Calculated properties

DFT-r2SCAN predicts that Al4Ga3CuLa2 [P-4m2, no. 115] has an electrons per atom (filled shells, La 5d) of 2.2, a band centre from the Fermi level (filled shells, La 5d) of -2.50 eV, an electrons per atom (filled shells, La 4f) of 0.2, a band centre from the Fermi level (filled shells, La 4f) of -1.68 eV, an electrons per atom (filled shells, Cu 3d) of 9.7 and a band centre from the Fermi level (filled shells, Cu 3d) of -3.48 eV.

DFT-r2SCAN predicts that Zr4C2SbSe [P-6m2, no. 187] has an electrons per atom (filled shells, Zr 4d) of 3.0, a band centre from the Fermi level (filled shells, Zr 4d) of -3.10 eV, an electrons per atom (filled shells, C 2p) of 3.3, a band centre from the Fermi level (filled shells, C 2p) of -3.36 eV, an electrons per atom (filled shells, Sb 5s) of 1.6 and a band centre from the Fermi level (filled shells, Sb 5s) of -9.87 eV.

DFT-r2SCAN predicts that Al2ErGe2 [P-3m1, no. 164] has an electrons per atom (filled shells, Ge 4p) of 3.2 and a band centre from the Fermi level (filled shells, Ge 4p) of -3.80 eV.

r²SCAN+U gives KCuGaF6 [Pnma] an electrons per atom (filled shells, K 3p) of 6.0, a band centre from the valence band top (filled shells, K 3p) of -10.36 eV, an electrons per atom (filled shells, Cu 3d) of 9.1, a band centre from the valence band top (filled shells, Cu 3d) of -2.62 eV, an electrons per atom (filled shells, Ga 4s) of 0.4 and a band centre from the valence band top (filled shells, Ga 4s) of -6.12 eV.

DFT-r2SCAN gives Cu4PdMn [C2/m, no. 12] an electrons per atom (filled shells, Mn 3d) of 5.5, a band centre from the Fermi level (filled shells, Mn 3d) of -3.36 eV, an electrons per atom (filled shells, Pd 4d) of 9.5, a band centre from the Fermi level (filled shells, Pd 4d) of -3.36 eV, an electrons per atom (filled shells, Cu 3d) of 9.8 and a band centre from the Fermi level (filled shells, Cu 3d) of -3.00 eV.

r²SCAN+U predicts that Cs4PaU3O12 [Im-3m] has an electrons per atom (filled shells, Cs 5p) of 5.9, a band centre from the valence band top (filled shells, Cs 5p) of -6.69 eV, an electrons per atom (filled shells, Pa 6d) of 1.6, a band centre from the valence band top (filled shells, Pa 6d) of -3.50 eV, an electrons per atom (filled shells, Pa 5f) of 1.5 and a band centre from the valence band top (filled shells, Pa 5f) of -2.21 eV.

DFT-r2SCAN predicts that Ra3Nb2O18P4 [P-1, no. 2] has an electrons per atom (filled shells, Nb 4d) of 2.6, a band centre from the valence band top (filled shells, Nb 4d) of -3.73 eV, an electrons per atom (filled shells, P 3p) of 1.0, a band centre from the valence band top (filled shells, P 3p) of -4.72 eV, an electrons per atom (filled shells, O 2p) of 5.0 and a band centre from the valence band top (filled shells, O 2p) of -2.41 eV.

DFT-r2SCAN gives ZnRhNiMg [F-43m, no. 216] an electrons per atom (filled shells, Ni 3d) of 9.1, a band centre from the Fermi level (filled shells, Ni 3d) of -1.30 eV, an electrons per atom (filled shells, Rh 4d) of 8.9, a band centre from the Fermi level (filled shells, Rh 4d) of -2.12 eV, an electrons per atom (filled shells, Zn 3d) of 10 and a band centre from the Fermi level (filled shells, Zn 3d) of -6.84 eV.